PbGe2Cl6 (C2/m) (-3% uniaxial strain along [100]) was studied in DFT (r2SCAN), where its hole effective mass (harmonic mean over directions) equals 2.385 m_e.
Within OFR2, BeAg2F4 (I-42m) (remark: doubtful) is found to have a hole effective mass (harmonic mean over directions) of 2.274 m_e.
Within DFT (r2SCAN), Mg2CdZn2Se5 (I-4m2, no. 119) (+3.6% strain applied along the [100] axis) is found to have a hole effective mass (harmonic mean over directions) of 0.430 m_e, an energy relative to the unstrained structure of 5.640 meV atom⁻¹ and a stress along the uniaxial loading direction (positive for tension) of 2.005 GPa.
Within DFT (r2SCAN), zinc metasilicate (R3c, no. 161) is found to have a hole effective mass (harmonic mean over directions) of 2.017 m_e.